Task: estimate the r²SCAN+U result for barium actinium manganese oxide (BaAcMnO4) (No. 107).
Answer: electrons per atom (filled shells, Ba 5p) 5.8, band centre from the Fermi level (filled shells, Ba 5p) -12.00 eV, electrons per atom (filled shells, Mn 3d) 4.9, band centre from the Fermi level (filled shells, Mn 3d) -4.26 eV, electrons per atom (filled shells, Ac 6d) 1.1 and band centre from the Fermi level (filled shells, Ac 6d) -3.78 eV

Q: What does r²SCAN give for BeSiO3 (No. 72)?
A: The electrons per atom (filled shells, Si 3p) is 0.9, the band centre from the valence band top (filled shells, Si 3p) is -4.68 eV, the electrons per atom (filled shells, O 2p) is 5.1 and the band centre from the valence band top (filled shells, O 2p) is -2.94 eV.

Task: estimate the r²SCAN result for Al3RhScY2Si2 (No. 38).
Answer: electrons per atom (filled shells, Y 4d) 2.2, band centre from the Fermi level (filled shells, Y 4d) -2.76 eV, electrons per atom (filled shells, Sc 3d) 1.8, band centre from the Fermi level (filled shells, Sc 3d) -2.20 eV, electrons per atom (filled shells, Rh 4d) 8.4 and band centre from the Fermi level (filled shells, Rh 4d) -3.05 eV

Q: What does r²SCAN+rVV10 give for thallium silver uranium telluride (TlAgUTe3) (No. 63)?
A: The electrons per atom (filled shells, Tl 6s) is 1.9, the band centre from the Fermi level (filled shells, Tl 6s) is -5.21 eV, the electrons per atom (filled shells, Tl 6p) is 1.0, the electrons per atom (filled shells, Ag 4d) is 9.8, the band centre from the Fermi level (filled shells, Ag 4d) is -4.63 eV and the electrons per atom (filled shells, U 6d) is 2.5.

Task: estimate the r²SCAN result for Ba4B8TeO19 (No. 9).
Answer: electrons per atom (filled shells, Te 5p) 1.3, band centre from the valence band top (filled shells, Te 5p) -5.36 eV, electrons per atom (filled shells, O 2p) 5.0 and band centre from the valence band top (filled shells, O 2p) -2.73 eV

Q: What does r²SCAN+rVV10 give for CuC4N2H4Cl2 (No. 12)?
A: The electrons per atom (filled shells, H 1s) is 0.6, the band centre from the valence band top (filled shells, H 1s) is -6.31 eV, the electrons per atom (filled shells, Cl 3p) is 5.6 and the band centre from the valence band top (filled shells, Cl 3p) is -1.80 eV.

Q: What does r²SCAN+rVV10 give for C7H13Cl2N3OPt (No. 2)?
A: The electrons per atom (filled shells, C 2p) is 2.7, the band centre from the valence band top (filled shells, C 2p) is -5.25 eV, the electrons per atom (filled shells, O 2p) is 5.0, the band centre from the valence band top (filled shells, O 2p) is -4.10 eV, the electrons per atom (filled shells, Cl 3p) is 5.6 and the band centre from the valence band top (filled shells, Cl 3p) is -1.59 eV.

Q: What does r²SCAN give for Mg3Rh3Ga intermetallic (No. 65)?
A: The electrons per atom (filled shells, Rh 4d) is 8.8, the band centre from the Fermi level (filled shells, Rh 4d) is -2.13 eV, the electrons per atom (filled shells, Ga 4s) is 1.3, the band centre from the Fermi level (filled shells, Ga 4s) is -6.80 eV, the electrons per atom (filled shells, Ga 4p) is 2.4 and the band centre from the Fermi level (filled shells, Ga 4p) is -3.28 eV.